Computed values

formula	case	theory	remark	E(q = -1, R_eq of q = -2) − E(q = -1, R_eq of q = -1) [eV]	Huang–Rhys S of the final charge state -1 after a vertical transition at the geometry of charge state -2	energy of the effective phonon mode at charge -1, 1D configuration coordinate for the -1/-2 transition [meV]	E(q = -2, R_eq of q = -1) − E(q = -2, R_eq of q = -2) [eV]	Huang–Rhys S of the final charge state -2 after a vertical transition at the geometry of charge state -1	energy of the effective phonon mode at charge -2, 1D configuration coordinate for the -1/-2 transition [meV]
rock-salt MgO	Pd_Mg, total magnetic moment 1 μB for q = -1 and 0 μB for q = -2	DD-r2SCAN	such values missed their lab check	1.54	38	33	1.44	37	32